Calculated properties

We ran r2SCAN+rVV10 on ZnGaOx glass (Zn:Ga = 67:33) (remark: a learned potential made the glass) and found that its high-frequency dielectric constant ε∞ is 3.95 and its ε_static is 11.9.